crystal & symmetry & theory & height above the crystal of the lowest other structure that a search finds, as a learned potential, and not DFT, relaxes both [meV per atom] \\
\hline
CaTi3N4 & R-3m & a learned potential & 29 \\